crystal  space group  system  experimental value  theory  formation energy from the elements [eV/atom]
CoRbO2  P21, No. 4  -  -  r²SCAN+U  -1.4
TlPd5As  P4/mmm, No. 123  -  -  r²SCAN  -0.4
C2NS2Cl3  P-1  -  -  r²SCAN+D3  0.0
LiV2F5  I41/amd  -  -  r²SCAN+U  -3.0
CsMnO4 (caesium permanganate)  R3m, No. 160  NM calculation  -  r²SCAN  -1.6
CuF4  Cmce, No. 64  -  -  r²SCAN  -1.2
K2MnO4 (dipotassium manganate)  C2/m, No. 12  -  K2MnO4 (orthorhombic, Pnma): formation enthalpy -1180 kJ/mol  r²SCAN+U+rVV10  -1.7
TiF4  P21/m  no spin  TiF4 (Pnma): formation enthalpy -1650.1 kJ/mol (298 K)  r²SCAN+rVV10  -3.6
Tl3OI  Pnma  -  -  r²SCAN+rVV10  -0.5
Tl3TcO5  Pmma  -  -  r²SCAN  -1.2
AgMnCrO4  Imma  -  -  r²SCAN+U  -1.7
half-Heusler LiMgBi  F-43m  -  -  r²SCAN+rVV10  -0.4
pyroxene-type GaBiO3  -  -  -  GGA-PBE  -1.5
Mn3Na2KAs3  P4/nmm, No. 129  -  -  r²SCAN  -0.7
YBiBr6  R3  -  -  GGA-PBE  -1.4
EuB2O2F4  P1, No. 1  -  -  r²SCAN  -3.2